{"formula": "InAl₄N₂P₃", "sg": "R3m", "case": "As-for-P substitution (site 2 of 3), 16.7% As substitution", "xc": "HISS", "remark": "doubtful: the result may have an error that comes from the set-up or the analysis", "calculated widest gap near the Fermi level [eV]": 0.358, "calculated gap between filled and empty levels [eV]": 0.358}